{"compound": "Mg₂RhSi", "space_group": "P6₃/mmc", "system": "neutral Rh-site vacancy (V_Rh), 32-atom cell", "method": "r2SCAN meta-GGA", "N(E) within ~0.4 eV of E_F [states/eV per atom]": 0.211}
{"compound": "SrRuIr₂Ga₄", "space_group": "R-3m", "system": "substitutional Ba impurity at the Sr site (Ba_Sr), 1 in 4", "method": "DFT-LDA", "N(E) within ~0.4 eV of E_F [states/eV per atom]": 0.437}